Computed values

Q: What does PBEsol give for CsGaSe3 (P21/c)?
A: The Wulff-shape surface energy Σγ_hkl A_hkl/ΣA_hkl is 0.13 J/m², the relative area of the most exposed facet family in the Wulff construction is 52 %, the equilibrium morphology flatness is 1.15, the elongation of the Wulff shape is 3.63, the Wulff shape sphericity Ψ is 0.75 and the energy of formation for a particle 5 nanometres in size is -0.732 eV atom⁻¹.